Calculations on NiAuZn (No. 8) with DFT (r2SCAN) yield a reflectance (450 nm) of 56 %, a reflectance (550 nm) of 54 %, a reflectance (633 nm) of 58 % and a reflectance (650 nm) of 58 %.